Calculated properties

Compound, Symmetry, Case, Method, Remark, Result
Ru(0001) (clean surface), -, "reaction Hf(NEtMe)4 → C12H31HfN4* + H* (by C-H scission; Hf(NEtMe)4 = tetrakis(ethylmethylamido)hafnium) at a full inhibitor layer of acetic acid (bound by AcOH → C2H3O2* + ½ H2; 7.6 per nm²), A = 1.57 nm², P = 10 Pa", transition-state theory on optB88-vdW//r2SCAN+rVV10, "not checked against measurements; from a constrained structure, not a true saddle; the final products' energy is unknown; the inhibitors move aside, over an unknown barrier; with estimated vibrations", "log10 of net reaction events per site per second at 150 °C, disregarding competing reactions -42.6; log10 of net reaction events per site per second at 250 °C, disregarding competing reactions -35.8; log10 of net reaction events per site per second at 350 °C, disregarding competing reactions -31.1"
a-Ga-Zn-O (cation ratio Ga:Zn = 5:1), -, "O atom (neighbours Ga at 1.83 Å (which has 3 O), Zn at 1.93 Å (4 O), Ga at 1.95 Å (6 O); 2.91 Å from the defect) at an O vacancy holding one H (charge 0; as H on metal; the missing O was bonded to 3 Ga; nearest metals Ga at 1.9 Å, Ga at 1.9 Å, Ga at 2.0 Å, Ga at 3.6 Å and Zn at 3.7 Å)", HSE06 on r2SCAN geometries, a learned potential made the glass; this form is never the stable one in HSE06, local s spin magnetization inside the PAW sphere 0.013 electrons; p component of the local spin magnetization in the PAW sphere 0.124 electrons
gaseous TaCl4I, -, name: tetrachloroiodotantalum, ωB97M-V//ωB97X-D3(BJ), -, I 5p character of the orbital vacated on vertical ionization 82 %; Cl 3p character of the orbital vacated on vertical ionization 17 %; RMS radius of the orbital vacated by vertical ionization 1.9 Å
glassy AlN, -, "one H2 molecule, guest stationary in the most stable position of one cell, its centre 2.25 Å from the nearest atom of the empty glass, nearest guest–host pair H–N at 2.01 Å", r2SCAN+rVV10, "a learned potential made the glass; for the intact gas, which may also react with the glass", "largest harmonic wavenumber of the guest species with the host immobilized 4150 cm-1; guest harm. vib. freq. (2nd highest, glass fixed) 790 cm-1; 3rd highest guest harmonic frequency in the frozen-host approximation 640 cm-1; harmonic wavenumber ν̃ of the 4th highest guest mode in a rigid glass matrix 580 cm-1; harmonic wavenumber ν̃ of the 5th highest guest mode in a rigid glass matrix 520 cm-1; harmonic wavenumber ν̃ of the 6th highest guest mode in a rigid glass matrix 450 cm-1"
zeta-niobium pentoxide, -, "As incorporated on the O sublattice (As_{O}), Wyckoff 8f, CN = 2 (Nb), ⟨d⟩ = 1.94 Å, best-case growth for this defect, μ − μ(element) = 0 eV for As and -3.19 eV for O", r2SCAN with HSE06 band edges, not checked against measurements, formation energy at the VBM for charge state +4 -9.41 eV; formation energy at the VBM for charge state +2 -2.88 eV
the reaction Ir(acac)(CO)2(g) + 3 O3(g) → Ir(s) + 7 CO(g) + 7/2 H2(g) + 3 O2(g), -, acac: acetylacetonate, ωB97M(2) with measured sublimation enthalpies, the same calculation in ωB97M-V missed its lab check, Δ_rH(298 K) -5.87 eV
amorphous SiO2 with 4.1 OH per 100 Å² of surface, -, "reaction Mo(CO)6 → Mo(CO)5* + CO at a full inhibitor layer of acetic acid (bound by AcOH + OH* → C2H3O2* + H2O; 3.4 per nm²), A = 1.45 nm², P = 10 Pa", transition-state theory on HSE06-D3(BJ)//r2SCAN+rVV10, not checked against measurements; one patch of a glass that a learned potential made; the slab has a lower form; with estimated vibrations, "log10 of net reaction events per site per second at 150 °C, disregarding competing reactions -10.1; log10 of net reaction events per site per second at 250 °C, disregarding competing reactions -8.2; log10 of net reaction events per site per second at 350 °C, disregarding competing reactions -6.9"
CH2NH* → CHNH* + H* on the N-terminated ε-TaN(10-11) surface, -, -, RPBE//rev-vdW-DF2, -, transition-state energy relative to the adsorbed reactant 0.64 eV; TS energy vs. gas-phase reactant -1.81 eV
InN(10-10) surface without adsorbates, -, "reaction Ge (adatom) + In (top layer) → Ge (top layer) + In (adatom) (an adatom's exchange into the top layer), lateral cell area of 1.61 nm²", r2SCAN+rVV10, -, zero-point correction to the activation barrier 0.00 eV; ΔE_ZPE of the reaction 0.01 eV
aqueous cleavage of the Si-O bond of SiH(OH)2-OSiH3 (a cluster model of hydrogen silsesquioxane) by acid hydrolysis with H3O⁺, -, "explicit solvation by 3 further H2O, 1 mol dm⁻³ etchant, by an associative mechanism", DLPNO-CCSD(T)/CBS//B3LYP-D4 plus ωB97M-V/SMD solvation, "this method missed its lab check; probably too high, as the hydronium must stay beside the bond", "free energy of the pre-reaction complex with respect to the isolated reactants at 25 °C 37.8 kJ/mol; Gibbs free energy of the first transition state (Si-O bond formation and H transfer) relative to the separated reactants at 25 °C 89.2 kJ/mol; Gibbs free energy change for forming the intermediate adduct from the separated reactants at 25 °C 83.0 kJ/mol; Gibbs free energy of TS2 (Si–O bond cleavage with H transfer) relative to the separated reactants at 25 °C 89.4 kJ/mol; product-complex free energy at 25 °C, referenced to the free reactants 51.5 kJ/mol"
Si(110) with a single hydrogen atom chemisorbed on each first-layer silicon atom, -, "etch step (*Si)(*SiH)2SiF + H2O(g) → (*SiH)2SiF(OH) + *SiH (H2O breaking the Si-Si back bond), 1.25 nm² slab model", r2SCAN+rVV10, -, Si-O distance at the transition state (a bond that the reaction forms) 1.85 Å; Si-H distance at the transition state (a bond that the reaction forms) 2.17 Å; oxygen–hydrogen separation in the transition state for the bond that breaks 1.02 Å; scissile Si–Si bond length in the transition-state geometry 3.20 Å
CH3CCC(CH3)O adsorbed on CoSi2(110) exposing both Co and Si atoms, -, -, RPBE//rev-vdW-DF2, the same calculation in rev-vdW-DF2 missed its lab check, "adsorbate binding energy (negative = attractive) -1.78 eV; ΔE_f (vs. CH4(g), H2O(g), H2(g)) 6.10 eV"
reaction N(CH3)2* → CH3NCH2* + H* on Si-terminated ZrSi2(021) (axes c < a < b), -, -, harmonic transition-state theory on RPBE//rev-vdW-DF2, -, "lg(k_fwd/s⁻¹) at 200 °C -0.3; lg(k_fwd/s⁻¹) at 300 °C 2.0; lg(k_fwd/s⁻¹) at 400 °C 3.7; common logarithm of the rate constant of the back reaction in s⁻¹ per site, at 300 °C and unit coverages 4.4"
Ge(111):H, -, "reaction BCl3(g) + H* → BCl2* + HCl(g) (exchange with a surface group; the two bonds swap partners) at a surface Ge atom, lateral cell area of 1.25 nm²", r2SCAN+rVV10, -, B-Ge internuclear distance across the new bond in the optimized product structure 2.05 Å
a-In-Zn-O (cation ratio In:Zn = 1:1), -, "O atom (bonded to 1 In and 3 Zn; to 1 In and 2 Zn without the defect; 3.02 Å from the defect) at an O vacancy (charge 0; the missing O was bonded to 3 In and 1 Zn; nearest metals In at 2.0 Å, In at 2.4 Å, Zn at 2.6 Å, In at 2.8 Å and Zn at 3.4 Å)", DFT-r2SCAN, not checked against measurements; a learned potential made the glass; with the core hole its sign may differ, "initial-state oxygen 1s core-electron binding energy minus its mean value in the film without defects 0.40 eV; O 1s binding energy shift in the initial-state approximation, relative to the same atom without the defect 0.74 eV"
amorphous InGaZnO4 (cooled at 3 K/ps), -, "Ga atom (with a share of the trapped electrons; neighbours O at 1.82, 1.91 and 1.92 Å; nearest metal Zn at 2.34 Å; 4.51 Å from the defect) at interstitial H (charge -1; as a hydroxyl; nearest metals Ga at 2.4 Å, Zn at 2.5 Å, Ga at 2.5 Å, Zn at 2.7 Å and Zn at 2.8 Å)", DFT-r2SCAN, "a learned potential made the glass; it may ionize in a larger cell; metals trap two of the electrons, and in HSE06 such forms are almost never as stable as charge +1; includes a lasting rearrangement of the glass", increase in s-electron count within the atomic sphere relative to the same atom without the defect 0.12
surface-bound (CH3)3CNH2 on silicon-terminated tetragonal MoSi2(112), -, -, optB88-vdW//rev-vdW-DF2, the same calculation in rev-vdW-DF2 missed its lab check, "adsorbate binding energy (negative = attractive) -1.41 eV; ΔE_f (vs. CH4(g), NH3(g), H2(g)) 1.19 eV"
a shorted capacitor of wurtzite AlN (0001) between Re(0001) electrodes, -, "8 cation planes thick, hcp Re strained to fit the film, abrupt single-domain model", r2SCAN+rVV10, not checked against measurements, out-of-plane electric field in the film (negative when opposite to the polarization) 1.4 MV/cm
reaction Mo(N(CH3)2)2(NH)* + H* → Mo(N(CH3)2)(NH)* + HN(CH3)2* on Mo/N-terminated β-Mo2N(001), -, -, r2SCAN+rVV10//rev-vdW-DF2, "the same calculation in rev-vdW-DF2 missed its lab check; the saddle is only one stage's, and another may be higher; DFT didn't follow the whole path", barrier height from the separately adsorbed reactants 1.89 eV
non-crystalline Ga2O3, -, "Ga atom (bonded to 4 O at 1.82 to 2.00 Å), undefected host, quenched structure no. 4", r2SCAN with semicore states, such values missed their lab check; a learned potential made the glass, ⁷¹Ga quadrupolar coupling constant C_Q 27.7 MHz
monoclinic hafnium oxide, -, "Cu–C complex (Cu_{i}–C_{O}), charge -1, at a 4-fold site of O, C1 symmetry, atom: the defect's C, with 1 Cu and 4 Hf as neighbours", DFT-r2SCAN, -, Einstein wavenumber ν̃_E in the stiffest direction with the remaining atoms held fixed 827 cm-1; Einstein wavenumber along the intermediate principal axis (all other atoms fixed) 727 cm-1; lowest principal Einstein frequency of the atom with the rest of the lattice held fixed 593 cm-1
decomposition of adsorbed Ti(C6H6)(NH3) to adsorbed Ti(NH3) and adsorbed C6H6 on N/Ti-terminated TiN(100), -, -, harmonic transition-state theory on RPBE//rev-vdW-DF2, -, "lg(k_fwd/s⁻¹) at 200 °C -0.7; lg(k_fwd/s⁻¹) at 300 °C 2.0; lg(k_fwd/s⁻¹) at 400 °C 3.9; common logarithm of the rate constant of the back reaction in s⁻¹ per site, at 300 °C and unit coverages 11.8"
hexagonal niobium disilicide, P6222, Pt incorporated on the Si sublattice (Pt_{Si}), DFT-PBEsol, not checked against measurements, "defect formation energy relative to the lowest-energy Pt site at the Nb-rich limit where a native defect becomes spontaneous 0.00 eV; defect formation energy relative to the lowest-energy Pt site at the Si-rich limit where a native defect becomes spontaneous 3.62 eV; E_f − E_f,min for Pt sites at mid-range chemical potentials 0.34 eV"
wet chemical oxidation of the Ge-Si bond in SiGe (cluster model GeH(OH)2-SiH3) by aqueous H2O2, -, "reactants plus 3 explicit H2O, etchant conc. 1 M, multistep oxidative route", ωB97M-V/C-PCM//B3LYP-D4, this method missed its lab check, "free energy of the pre-reaction complex with respect to the isolated reactants at 25 °C 18.8 kJ/mol; ΔG(IM1) vs. separated reactants (bond intact, 25 °C) 81.0 kJ/mol; Gibbs free energy of TS2 (Ge–Si bond cleavage with H transfer) relative to the separated reactants at 25 °C 86.6 kJ/mol; free energy of INT2 (bond broken, no replacement group bound) with respect to the isolated reactants at 25 °C 16.5 kJ/mol; Gibbs energy of the third intermediate relative to the separated reactants (with the bond broken and nothing in its place, 25 °C) 26.1 kJ/mol; Gibbs energy of the fourth transition state relative to the separated reactants (Si-O breaks and 3 H transfers, 25 °C) 52.0 kJ/mol"